DFT results

r2SCAN run on BaMg6Ge2 (P4/mmm), phosphorus in an interstitial position finished: binding energy of a single interstitial P atom = 0.44 eV, volume change on inserting one P atom = 26.7 Å^3, P-induced change in net cell magnetic moment (one atom added) = 0.00 μ_B
PBEsol run on layered perovskite distrontium ruthenate (I4/mmm), face: (0 0 1) finished: relative area of the {001} form in the equilibrium morphology = 39.8 %
a learned potential, on slabs that it relaxed and DFT didn't run on SrAlSiN3 (P2_1) finished: mean surface energy γ of the equilibrium morphology (slabs relaxed by ML force field, not by DFT) = 1.90 J/m², area fraction of the dominant facet family in the Wulff shape (MLIP-relaxed slabs, no DFT relaxation) = 25 %, equilibrium crystal shape (ECS) flatness (slabs relaxed by ML potential, not DFT) = 1.447, Wulff shape elongation (MLIP-relaxed slabs, no DFT relaxation) = 1.04, Wulff shape sphericity (MLIP-relaxed slabs, no DFT relaxation) = 0.91
r2SCAN run on Sr2Ga2F10·H2O (Cmce) finished: net magnetic moment μ = 0.0 Bohr magnetons per atom
r2SCAN+rVV10 run on Rb4SiS4 (P4_2/nmc) finished: D_calc = 2.97 g/cm³, decomposition energy (negative if stable) = 20 meV atom⁻¹, cohesive energy (E_coh) = 3.63 eV per atom
r2SCAN+U run on Mg3Fe4V6O24 (P-1) finished: lowest antisite pair formation energy = 0.02 eV
HSE06 run on TlGe3SbTe5 (R3m) finished: theoretical minimum direct band gap = 0.89 eV, theoretical Eg (with SOC) = 0.36 eV, D_calc = 6.57 g/cm³, decomposition energy (negative if stable) = 29 meV atom⁻¹
r2SCAN+rVV10 run on KSn(C2O4)F (P2_1/c) finished: shear modulus = 12 GPa, tensile modulus = 30 GPa
r2SCAN run on NiSi64 (10-11) (R-3m), spin-restricted finished: ionization potential = 5.0 eV
r2SCAN run on tin (Sn) (P6/mmm), (0001) slab finished: vacuum work function = 4.2 eV [observed: Sn (phase not stated): work function = 4.42 eV (polycrystal, less well substantiated, contact potential difference)]
r2SCAN run on cubic BaNbO3, species: O2 finished: energy liberated on incorporation of O2 = 7.95 eV per molecule, gravimetric O2 uptake in the first step = 1.4 %
HSE06 run on Ba5Y8Zn4O21 (I4/m) finished: theoretical electronic band gap = 4.9 eV
r2SCAN+rVV10 run on ZnGaSnSb3 (C222_1) finished: bulk elastic modulus = 52 GPa
LDA run on hexagonal Pd2Ge (P-62m), compare: elements finished: V_LDA = 14.33 Å^3/atom, LDA formation energy = -0.582 eV per atom
r2SCAN run on KAu3In4 (P4/mmm), neutral gold monovacancy finished: M_tot(with vacancy) − M_tot(pristine) = 0.00 μ_B
r2SCAN run on Pd6Si (100) (Cmcm) finished: vacuum work function = 4.5 eV
r2SCAN run on gallium(III) nitride (GaN) finished: D_calc = 6.11 g/cm³, cohesive energy (E_coh) = 4.47 eV per atom [observed: density = 6.1 g/cm³ (298 K), cohesive energy = 203 kcal/mol, or 4.4 eV per atom (wurtzite)]
r2SCAN run on Ag2HgGeO4 (Fmm2) finished: atomic volume = 15 Å^3/atom
derived from HSE06, and from the study of a defect (r2SCAN, against HSE06's band edges, with one trapped carrier's self-interaction removed) run on orthorhombic yttrium molybdate (Pbcn), niobium-for-molybdenum substitution finished: distance from the dopant's acceptor transition level to the nearer of the VBM and CBM = 2.06 eV
r2SCAN run on Sr3Cu2In3 (C2/m) finished: atomic volume = 28 Å^3/atom
the study of a defect (r2SCAN, along one configuration coordinate) run on Cu6Zn3Sn3Se4S8 (Cm), ruthenium-for-copper substitution finished: full width at half height of the defect luminescence band at 300 K = 0.16 eV
r2SCAN run on Ag7PS6 (P2_13) finished: shear modulus = 14 GPa, tensile modulus = 38 GPa
the study of doping limits (r2SCAN, against HSE06's band edges) run on MgHgZn2S4 (I-42m) finished: n-type pinning energy below the CBM = 0.29 eV, p-type pinning energy relative to the VBM = 0.13 eV, max(n-type doping limit below CBM, p-type doping limit above VBM) = 0.29 eV
r2SCAN run on Sc4Ni2In5 (P2/m) finished: atomic volume = 20 Å^3/atom
r2SCAN run on Zr3N2 (Immm) finished: D_calc = 6.84 g/cm³, decomposition energy (negative if stable) = 9 meV atom⁻¹, cohesive energy (E_coh) = 6.93 eV per atom, Fermi-level density of states = 0.39 per eV per atom
r2SCAN run on VMo (111) (Cmmm) finished: surface energy per unit area = 2.9 J/m²
r2SCAN+rVV10 run on Ge2SeS (Pmc21) finished: bulk elastic modulus = 30 GPa
r2SCAN run on ReCu63 (Fm-3m) finished: bulk elastic modulus = 165 GPa
optB86b-vdW run on CsDyS2 (P63/mmc) finished: E_form = -2.0 eV per atom
r2SCAN+D4 run on AuGeTe (Pmn2_1) finished: atomic volume = 26 Å^3/atom
r2SCAN+rVV10 run on Ba2CuO3 (Immm) finished: atomic volume = 17 Å^3/atom
r2SCAN run on BaNiSi2 (Pmmn) finished: net magnetic moment μ = 0.0 Bohr magnetons per atom